We ran LAK on r2SCAN geometries on an O atom (bonded to 3 In and 1 Zn; 3.66 Å from the defect) at interstitial H (charge -1; as H on metal; nearest metals In at 1.8 Å, In at 2.2 Å, Zn at 2.4 Å, In at 2.5 Å and In at 3.1 Å) in amorphous 4:2:3 indium-gallium-zinc oxide (remark: such values missed their lab check; a learned potential made the glass; usually not the lowest form at this charge) and found that its ¹⁷O C_Q is -2.64 MHz.

When an O atom (bonded to 2 Ga and 1 Zn; 2.87 Å from the defect) at an O vacancy (charge +2; the missing O was bonded to 1 In and 2 Zn; nearest metals In at 2.3 Å, Zn at 2.5 Å, Zn at 2.8 Å, Ga at 3.2 Å and Ga at 3.4 Å) in low-density a-InGaZnO4 model with ρ = 4.75 g·cm⁻³ is calculated with r2SCAN (remark: such values missed their lab check; a learned potential made the glass), the ¹⁷O C_Q is 4.83 MHz and the electric-field-gradient (EFG) asymmetry η is 0.06.

We ran harmonic transition-state theory on optB88-vdW//rev-vdW-DF2 on the bond-breaking step that turns adsorbed PF3 into adsorbed PF2 plus fluorine adatom on Co/Si-terminated CoSi(100) (remark: the same calculation in rev-vdW-DF2 missed its lab check on barriers) and found that its log10 k_fwd (s⁻¹) at 200 °C is 4.2, its log10 k_fwd (s⁻¹) at 300 °C is 5.7, its log10 k_fwd (s⁻¹) at 400 °C is 6.7, its log10(k_rev/s⁻¹) at 300 °C, per site at unit coverages is 7.7 and its log10 of the reaction probability per gas-surface collision at 300 °C is 0.0.

We ran rev-vdW-DF2 on the reaction cyclo[CH(SiH3)CHCHCHCH]* → cyclo[CH(SiH2)CHCHCHCH]* + H* on Si-terminated IrSi(011) (axes b < a < c) (remark: it probably has a faster way to split; DFT didn't follow the whole path) and found that its length of the breaking Si-H bond in the transition state is 1.67 Å, its imaginary frequency of the transition state (magnitude, rigid slab) is 91 1/cm, its net Bader charge of the adsorbate at the transition state is -0.96 e and its zero-point vibrational energy correction to the forward reaction barrier is -0.10 eV.

We ran RPBE on r2SCAN+rVV10 geometries on a shorted capacitor of wurtzite Al0.75Sc0.25N (0001) between Zr-ended ZrB2(0001) electrodes (8 cation planes thick, ordered alloy with zigzag chains of the rarer cation, AlB2-type ZrB2 strained to fit the film, abrupt single-domain model) (remark: the same calculation in r2SCAN+rVV10 missed its lab check; carriers spilled into the film in r2SCAN+rVV10, so barriers and fields reflect a pinned band edge, not the interface; includes any change in the interface's bonding) and found that its Δφ_Bn on switching P from pointing toward the electrode to pointing away from it is -1.81 eV.

We ran r2SCAN+rVV10 on the etch step (*Si)2(*SiCl)GeCl + Cl(g) → Ge-Cl-Si, with the radical bridging the two atoms whose bond has parted (Cl• breaking the Ge-Si dimer bond, from the Ge side) on 2×1-reconstructed Si0.5Ge0.5(100) surface, one Cl per dimer atom (starting geometry around one Ge atom: Ge-Cl bond of 2.16 Å, Ge-Si bonds of 2.40, 2.41 and 2.46 Å, in a cell of 1.22 nm²) (remark: one random arrangement of the alloy; without the halogen atom's spin-orbit coupling) and found that its zero-point correction to the adsorption energy before reaction is 0.01 eV.

When layered hexagonal (held flat) AlN with Sc on 16.7% of the cation sites, with the dopants filling adjacent basal planes in turn (stress-free, Al40Sc8N48 cell) is calculated with LDA, the lattice parameter a is 3.358 Å and the unit-cell parameter c is 4.139 Å.

We ran transition-state theory on optB88-vdW//r2SCAN+rVV10 (no better than guessing on published processes) on the initial uptake of tricarbonyl(trimethylenemethane)ruthenium after the inhibitor butanal (100 Pa; a layer with a one-molecule gap in each cell wherever it stays) on bare Ru(0001) compared with β-Si3N4(0001) terminated by 6.0 OH and 6.0 NH groups per nm² (p_precursor = 10 Pa) (remark: r2SCAN+rVV10 missed its lab check on sticking probabilities; first steps on ideal surfaces, not a film's selectivity; the slab has a lower form; this approach missed its lab check on selectivity; uptake on Ru(0001) is rough; uptake on hydroxylated Si3N4 may be too low) and found that its lg of the uptake rate on Ru(0001) relative to that on hydroxylated Si3N4, at 150 °C is 8.7.

When F atom elimination upon electron attachment to isolated CF2ICF2I yielding CF2ICFI⁻ as fragments held weakly together (parent molecule: tetrafluoro-1,2-diiodoethane) is calculated with r2SCAN-D4//ωB97X-D3(BJ) (remark: not checked against measurements), the thermodynamic threshold (T = 0 K) is 1.68 eV.

We ran rev-vdW-DF2//r2SCAN+rVV10 on the etch step (*C)2SiF2 + HF(g) + H2O(g) → (*C)SiF3 + *CH + H2O(g) (HF breaking the Si-C back bond, with H2O as the proton's relay; once the site has reacted with 1 HF) on hydrogen-terminated 4H-SiC(0001) with one Si-H bond per top-layer Si atom (computational cell spanning 0.98 nm² in the surface plane) (remark: not checked against measurements; on the hexagonally stacked one of this polytype's two terraces; other bonds change too) and found that its reaction energy ΔE_r (free reactants → free products) is -0.75 eV, its reaction energy from separated reactants to adsorbed products is -0.90 eV and its desorption energy E_des of the volatile product is 0.15 eV.

We ran TASK on oxygen vacancy (V_O) in the vicinity of the Al2O3/GaN(0001) interface (depth 3.6 Å in a-Al2O3 from interface 1 with the Ga face (0001) of GaN, site with 3 Al neighbours) (remark: one site in one model; a metastable level in HSE06; a lower structure may be missing; the same calculation in HSE06 missed its lab check) and found that its energy of the +2/+1 transition level relative to the valence-band edge of GaN is 2.37 eV.

We ran HSE06-D3//r2SCAN+rVV10 on CO adsorbed on a β-Si3N4(0001) surface terminated with 6.0 NH2 nm⁻² and 6.0 NH nm⁻² (coverage 0.67 per nm², reacted: CH2NO (with NH2 from the surface, on Si)) (remark: not checked against measurements; other products may be lower) and found that its reactive adsorption energy relative to the gas-phase molecule (negative = exothermic) is -0.26 eV.